{"formula": "tetragonal Pb9TiO11", "sg": "P4", "xc": "a photovoltaic cell's simulation (drift-diffusion, with HSE06's gap and AMSET on r2SCAN's bands)", "optical-to-electrical conversion efficiency under 405 nm laser irradiation [%]": 34.7, "fill factor (FF) under a 405 nm laser [%]": 73, "short-circuit current per unit incident power under 405 nm laser illumination [mA/W]": 273, "open-circuit photovoltage under laser excitation at 405 nm [V]": 1.73}
{"formula": "tetragonal Zr3TaWN3", "sg": "P4/nmm", "xc": "r²SCAN", "cell volume per atom [Å^3/atom]": 13.4}
{"formula": "HfV2O5", "sg": "R-3m", "xc": "r2SCAN+U", "net magnetization [μB per atom]": 0.00}
{"formula": "monoclinic Ga2IrO6", "sg": "C2", "xc": "r²SCAN", "enthalpy of formation [eV/atom]": -1.38}
{"formula": "Cs12Ag2S5", "sg": "I4/mmm", "xc": "HSE06", "calculated band gap [eV]": 1.51}
{"formula": "KLaNiN2", "sg": "Pnma", "xc": "r²SCAN", "max. atomic moment [μB]": 1.06, "saturation magnetization [T]": 0.00, "energy advantage of parallel spin alignment over the best alternative arrangement [meV per magnetic atom]": -39}
{"formula": "GeRu2O7", "sg": "C2221", "xc": "r2SCAN+rVV10", "cell volume per atom [Å^3/atom]": 10.1}
{"formula": "monoclinic Sc2Si5Sb3", "sg": "P21/m", "xc": "r2SCAN+rVV10", "enthalpy of formation [eV/atom]": -0.35}